Y4Au3Si (yttrium gold silicide) (Pmm2); DFT-r2SCAN; minimum Au–Si interatomic distance 2.79 Å; shortest Au–Au bond length 2.95 Å; minimum Y–Au interatomic distance 2.99 Å; minimum Y–Si interatomic distance 3.00 Å
LaSb3Se6 (P2_1/m); r2SCAN+rVV10; minimum Sb–Se interatomic distance 2.61 Å; minimum La–Se interatomic distance 3.03 Å
Co2PdGa3 (P4/mmm); DFT-r2SCAN; minimum Co–Ga interatomic distance 2.46 Å; minimum Pd–Ga interatomic distance 2.66 Å
Y-Ru-Zn compound Y2RuZn (Fm-3m); DFT-r2SCAN; minimum Y–Ru interatomic distance 3.00 Å; minimum Y–Zn interatomic distance 3.00 Å
TaVS4 (P2/m); r2SCAN+rVV10; minimum V–S interatomic distance 2.40 Å; minimum Ta–S interatomic distance 2.44 Å
CsYMnS3 (cesium yttrium manganese sulfide) (Cmcm); r2SCAN+rVV10; minimum Mn–S interatomic distance 2.35 Å; minimum Y–S interatomic distance 2.75 Å; minimum Cs–S interatomic distance 3.51 Å
Sr3Pt4Sn4 (I-43m); DFT-r2SCAN; minimum Pt–Sn interatomic distance 2.57 Å; minimum Sr–Pt interatomic distance 3.39 Å
Li5Ni7O12 (C2); r2SCAN+U; minimum Ni–O interatomic distance 1.86 Å; minimum Li–O interatomic distance 1.98 Å
Cs2PuTa3O12 (cesium plutonium tantalum oxide) (R-3m); DFT-r2SCAN; minimum Ta–O interatomic distance 1.96 Å; minimum Pu–O interatomic distance 2.00 Å; minimum Cs–O interatomic distance 3.24 Å
Fe3V2P6O24Te (P1); r2SCAN+U; minimum P–O interatomic distance 1.51 Å; minimum Fe–O interatomic distance 1.92 Å; minimum V–O interatomic distance 2.06 Å; minimum O–Te interatomic distance 2.11 Å
Pd-Ag-Sn compound PdAg4Sn (C2/m); DFT-r2SCAN; shortest Ag–Ag bond length 2.75 Å; minimum Pd–Sn interatomic distance 2.80 Å
RbScBr3 (rubidium scandium bromide) (P6_3/mmc); r2SCAN+rVV10; minimum Sc–Br interatomic distance 2.73 Å; minimum Rb–Br interatomic distance 3.74 Å
Li4Dy3ScS8 (lithium dysprosium scandium sulfide) (R-3m); DFT-r2SCAN; minimum Sc–S interatomic distance 2.63 Å; minimum Li–S interatomic distance 2.69 Å; minimum Dy–S interatomic distance 2.71 Å
SrLaNi2As2 (strontium lanthanum nickel arsenide) (P-3m1); DFT-r2SCAN; minimum Ni–As interatomic distance 2.38 Å; minimum La–Ni interatomic distance 3.12 Å; minimum Sr–As interatomic distance 3.23 Å
C32H30N4O10 (P-1); r2SCAN+rVV10; minimum H–O interatomic distance 0.97 Å; minimum C–H interatomic distance 1.08 Å; minimum C–O interatomic distance 1.22 Å; minimum C–N interatomic distance 1.32 Å; shortest C–C bond length 1.36 Å
Rb3KTl2Br6 (rubidium potassium thallium bromide) (C2/m); r2SCAN+rVV10; minimum K–Br interatomic distance 3.29 Å; minimum Tl–Br interatomic distance 3.33 Å; minimum Rb–Br interatomic distance 3.39 Å
NaLi2NpBr8 (sodium lithium neptunium bromide) (P-1); r2SCAN+U; minimum Li–Br interatomic distance 2.47 Å; minimum Np–Br interatomic distance 2.67 Å; minimum Na–Br interatomic distance 2.89 Å
GaSnBrCl2 (P2_1/m); r2SCAN+rVV10; minimum Sn–Cl interatomic distance 2.65 Å; minimum Ga–Cl interatomic distance 2.66 Å; minimum Sn–Br interatomic distance 2.89 Å
LaRh2Ge2 (lanthanum rhodium germanide) (I4/mmm); DFT-r2SCAN; minimum Rh–Ge interatomic distance 2.46 Å; minimum La–Ge interatomic distance 3.26 Å
Ti-Nb-V compound Ti5Nb5V2 (C2/m); DFT-r2SCAN; minimum Ti–V interatomic distance 2.76 Å; shortest Nb–Nb bond length 2.77 Å; minimum Ti–Nb interatomic distance 2.80 Å
Ca3MgAl3Ge2 (calcium magnesium aluminum germanide) (P-62m); DFT-r2SCAN; minimum Al–Ge interatomic distance 2.72 Å; minimum Mg–Al interatomic distance 2.87 Å; minimum Ca–Mg interatomic distance 3.08 Å
Co-Be compound CoBe (Pm-3m); DFT-r2SCAN; minimum Co–Be interatomic distance 2.23 Å
Ca-Ac-Zn-Ga compound CaAcZnGa (F-43m); DFT-r2SCAN; minimum Ac–Zn interatomic distance 3.30 Å; minimum Ca–Ga interatomic distance 3.30 Å; minimum Ca–Zn interatomic distance 3.30 Å
V6Cr5Ge (Immm); DFT-r2SCAN; minimum V–Cr interatomic distance 2.51 Å; minimum V–Ge interatomic distance 2.60 Å
Rb3Sb2OCl10 (I4/mmm); r2SCAN+rVV10; minimum Sb–O interatomic distance 1.93 Å; minimum Sb–Cl interatomic distance 2.47 Å; minimum Rb–Cl interatomic distance 3.33 Å
Mn-Co-Zn compound MnCoZn2 (I4/mmm); DFT-r2SCAN; minimum Mn–Co interatomic distance 2.58 Å; shortest Zn–Zn bond length 2.58 Å
La-Sc-Mg-In compound LaScMgIn (F-43m); DFT-r2SCAN; minimum La–Mg interatomic distance 3.26 Å; minimum Sc–In interatomic distance 3.26 Å
Mg-Ru-Ga compound Mg6RuGa2 (P-62m); DFT-r2SCAN; minimum Mg–Ru interatomic distance 2.72 Å; minimum Mg–Ga interatomic distance 2.87 Å
Y-Pd-Ag compound Y3Pd2Ag (Cmmm); DFT-r2SCAN; minimum Y–Pd interatomic distance 3.03 Å; minimum Y–Ag interatomic distance 3.07 Å
U-Os-Zn compound UOs2Zn20 (Fd-3m); DFT-r2SCAN; minimum Os–Zn interatomic distance 2.50 Å; shortest Zn–Zn bond length 2.62 Å; minimum U–Zn interatomic distance 3.06 Å
La3Sb2Te (P-3m1); r2SCAN+rVV10; minimum La–Sb interatomic distance 3.20 Å; minimum La–Te interatomic distance 3.30 Å
GeAs (I4mm); DFT-r2SCAN; minimum Ge–As interatomic distance 2.49 Å